Formula; Space group; Case; Method; Remark; Result
Mg2SSe; Cm, no. 8; -; LDA; -; mean atomic volume 24 A^3/atom
Lu2ScNi2; P4/mbm, no. 127; -; GGA-PBE; -; "lattice constant a 7.121 Å; c-axis length 3.864 Å"
Ti3VS8; P2/m, no. 10; -; PBE+D3(BJ); -; "mass per unit volume 3.577 g/cc; average distance from each atom to its closest neighbor 2.389 Å; lattice constant a 5.741 Å; lattice parameter b 3.313 Å; c-axis length 11.01 Å; ∠(a, c) of the conventional cell 90.00 deg"
HfPI; P3m1; -; PBE+D3(BJ); -; computed energy band gap 1.5 eV
half-Heusler LiMgBi; F-43m, no. 216; -; r²SCAN; -; lowest zone-center optical phonon frequency (negative if imaginary) 200.3 1/cm
Li2TaSbO6; P4/m; -; GGA-PBE; -; computed energy band gap 1.6 eV
GeBi4Te7; P-3m1, no. 164; -2.25% uniaxial strain along [1-100]; rVV10; -; mean atomic volume 35 A^3/atom
cubic barium ruthenate; -; -1% uniaxial strain along [111]; GGA-PBEsol; doubtful; "D(E) averaged from about 0.2 eV below to about 0.2 eV above EF 0.712 states/eV per atom; highest spin moment of any atom 0.578 Bohr magnetons"
MoSSe; P-6m2; +0.5% uniaxial strain along [0001]; PBE0@PBE; -; computed min. direct gap 2.183 eV
SnMoS4; P-6m2, no. 187; +3% uniaxial strain along [0001]; HSE06@PBE; -; computed min. direct gap 1.537 eV
SrSc2TiO6; R32, no. 155; -; GGA-PBE; -; electron effective mass m* 1.12 m0
Cu2GeHfO4; P-3m1, no. 164; -; GGA-PBE; -; mean atomic volume 14 A^3/atom
BaSrRu2O6; P4/mmm, no. 123; -0.5% biaxial strain in the (100) plane; MACE-MPA-0 (machine-learned potential); -; mean atomic volume 13 A^3/atom
Fe5CoB6; Amm2, no. 38; +3.6% biaxial strain in the (100) plane; GGA-PBE; -; mean atomic volume 8 A^3/atom
6H-zinc sulfide; P63mc, no. 186; -1.5% uniaxial strain along [0001]; LDA; -; "energy difference ΔE with respect to the unstrained lattice 1.814 meV atom⁻¹; uniaxial stress (tension positive) -2.016 GPa"
Ni2Pt2GeSi3; Pm, no. 6; at 5 GPa; GGA-PBEsol; -; D(E) averaged from about 0.4 eV below to about 0.4 eV above EF 0.273 states/eV per atom
W3MoSi8; P2/m, no. 10; -; PET-OMat-S (machine-learned potential); -; bulk modulus K 211 GPa
HgMg5Te6; Cm, no. 8; -; r²SCAN; -; Mg-site bond length averaged over the 4 nearest neighbours 2.796 Å
In3GaN4; Pm; +2.4% shear strain between [010] and [100]; LDA; -; "energy difference ΔE with respect to the unstrained lattice 1.437 meV atom⁻¹; tangential stress 1.351 GPa"
HgIn5; P-6m2, no. 187; -; GGA-PBEsol; -; D(E) averaged from about 0.2 eV below to about 0.2 eV above EF 0.428 states/eV per atom
Ti3WNi2Al6; P2/m, no. 10; -; GGA-PBEsol; -; W-site bond length averaged over the 12 nearest neighbours 2.760 Å
SiGe; I-4m2, no. 119; -; RPBE; -; directionally averaged hole effective mass (harmonic mean) 0.126 m0
CsHgNiF6; Imma, no. 74; -; PBE+U; -; "lattice constant a 7.706 Å; lattice parameter b 7.751 Å; c-axis length 10.43 Å"
CdMgO2; P3m1, no. 156; -; GGA-PBE; -; mean atomic volume 15 A^3/atom
Dion–Jacobson CsCa2Nb3O10; P4/mmm, no. 123; -; GGA-PBEsol; doubtful; directionally averaged hole effective mass (harmonic mean) 2.250 m0
TiSnS2Se2; P3m1; -; LAK; doubtful: the gap is so narrow that the bands may be inverted; directionally averaged hole effective mass (harmonic mean) 0.614 m0
indium oxide (In2O3); P-4m2, no. 115; on the lattice of Gd2O3; r²SCAN; -; lowest zone-center optical phonon frequency (negative if imaginary) -163.8 1/cm
Sr2HfSnO6; P4/mmm, no. 123; -; LDA; -; "mass per unit volume 7.125 g/cc; average distance from each atom to its closest neighbor 2.184 Å; lattice constant a 4.056 Å; c-axis length 8.054 Å; Hf-site bond length averaged over the 6 nearest neighbours 2.026 Å"
LiAgF2; R-3m, no. 166; -3% uniaxial strain along [1-100]; GGA-PBE; -; "lattice constant a 2.984 Å; c-axis length 18.94 Å; mass per unit volume 5.106 g/cc; average distance from each atom to its closest neighbor 2.029 Å; shortest center-to-vertex distance in the F coordination polyhedron 2.012 Å; longest F–neighbour distance in the first coordination sphere 2.079 Å"
TaWMoN3; R3, no. 146; -; PET-MAD-S 1.6 (machine-learned potential); without LO-TO splitting; ω_max(Γ) 504 1/cm
In2TeS; P21/m, no. 11; -; GGA-PBEsol; -; mean atomic volume 28 A^3/atom
Pb3HfTi2O9; Cmmm, no. 65; at 8 GPa; r²SCAN; -; "lattice constant a 5.579 Å; lattice parameter b 16.73 Å; c-axis length 3.968 Å; mass per unit volume 9.327 g/cc; average distance from each atom to its closest neighbor 2.081 Å; shortest center-to-vertex distance in the O coordination polyhedron 1.900 Å"